DFT results

Crystal & Space group & Case & Method & Remark & Result \\
\hline
MgHg2Te3 & Cc & temperature: 300 & Boltzmann equation in the hybrid HSE06 & - & mean lattice thermal conductivity at 300 K by the Boltzmann equation in HSE06 0.956 W/(m K); mean width of the phonons, as a share of their frequency, at 300 K by the Boltzmann equation in HSE06 4.96 % \\
Nd3GaTe2 & C2/m & temperature: 300, mass of: Nd, mass: 45.0 & Boltzmann equation in r2SCAN, with Nd's mass set to 45 & without scattering by electrons; metallic, and in good metals electrons carry most of the heat; the lattice part leaves out scattering by electrons, so may be too high & mean lattice thermal conductivity at 300 K by the Boltzmann equation in r2SCAN, with one element's mass changed 9.86 W/(m K); lattice thermal conductivity in its best direction at 300 K by the Boltzmann equation in r2SCAN, with one element's mass changed 10.61 W/(m K); lattice thermal conductivity in its worst direction at 300 K by the Boltzmann equation in r2SCAN, with one element's mass changed 9.24 W/(m K); ratio of the best direction's lattice thermal conductivity to the worst's at 300 K by the Boltzmann equation in r2SCAN, with one element's mass changed 1.15; mean lattice thermal conductivity with one isotope of each element at 300 K by the Boltzmann equation in r2SCAN, with one element's mass changed 10.23 W/(m K); lattice thermal conductivity along a at 300 K by the Boltzmann equation in r2SCAN, with one element's mass changed 10.45 W/(m K) \\
La$_{6}$Ge$_{3}$N$_{2}$ & I4/mmm, no. 139 & - & r²SCAN & without scattering by electrons; metallic, and in good metals electrons carry most of the heat; the lattice part leaves out scattering by electrons, so may be too high & lattice thermal conductivity along a at 300 K by the Boltzmann equation in r2SCAN 1.78 W/(m K); lattice thermal conductivity along b at 300 K by the Boltzmann equation in r2SCAN 1.78 W/(m K); lattice thermal conductivity along c at 300 K by the Boltzmann equation in r2SCAN 1.15 W/(m K); mean lattice thermal conductivity with one isotope of each element at 300 K by the Boltzmann equation in r2SCAN 1.57 W/(m K); lattice thermal conductivity in its best direction at 300 K by the Boltzmann equation in r2SCAN 1.78 W/(m K) \\
CsIrP & P4/nmm, no. 129 & - & r²SCAN & - & energy of formation -0.6 eV/atom \\
Tl$_{2}$PbS$_{2}$ & P$\bar{3}$m1, no. 164 & - & r²SCAN & - & energy of formation -0.5 eV/atom \\
VCrB$_{2}$ & Amm2, no. 38 & - & r²SCAN & - & density 6.03 g/cm³; energy above competing phases 1 meV/atom; cohesive energy 5.80 eV/atom; states at Fermi level 0.55 per eV per atom \\
CaIn2 & P63/mmc & - & optB86b-vdW & - & volume 27 Å³/atom \\
ordered AlSb$_{0.125}$As$_{0.875}$ & F$\bar{4}$3m, no. 216 & - & Slack's formula on r2SCAN's elastic constants & - & lattice thermal conductivity at 300 K by Slack's formula 6.5 W/(m K) \\
Rb$_{2}$Fe$_{2}$TiMo$_{6}$O$_{24}$ & P$\bar{1}$, no. 2 & - & Boltzmann equation in r2SCAN+U & - & mean width of the phonons, as a share of their frequency, at 300 K by the Boltzmann equation in r2SCAN+U 8.51 % \\
In$_{7}$Bi & Fm$\bar{3}$m, no. 225 & - & r²SCAN & - & density 7.68 g/cm³; cohesive energy 2.35 eV/atom; states at Fermi level 0.43 per eV per atom \\
ordered Mg$_{0.25}$Hg$_{0.75}$Se(100) & P$\bar{4}$3m, no. 215 & - & r²SCAN & may be polar & surface energy 1.2 J/m2 \\
Cu$_{2}$PSe$_{4}$ & I$\bar{4}$2m, no. 121 & - & r²SCAN & - & volume 23 Å³/atom \\